YLuHgO<sub>2</sub> (I4mm) by optPBE-vdW → formation energy per atom -2.66 eV per atom
Ba<sub>4</sub>In<sub>3</sub>Ga<sub>3</sub>Si<sub>2</sub> (Imm2) by r²SCAN → V/N 30.7 Å3/atom
Cs3KS2 (P-4m2) by HSE06 → calculated band gap 2.78 eV
Li<sub>2</sub>HgPbTe<sub>4</sub> (I-42m) by SOGGA → formation energy per atom -0.32 eV per atom
Hf4Sn2Bi3Sb3 (Fmm2) by AM05 → V/N 24.2 Å3/atom
Ba3CaTe4 (Cmmm), +1% biaxial strain in the (001) plane by r²SCAN → longest Ca–neighbour distance in the first coordination sphere 3.374 Å, strain along the (001) plane normal -0.718 %
TiRuAl5 (P4/mmm) by HSE06 → V/N 15.9 Å3/atom
Cd<sub>2</sub>Zn<sub>2</sub>TeS<sub>3</sub> (Cm) by r²SCAN+D4 → electron band mass 0.15 m_0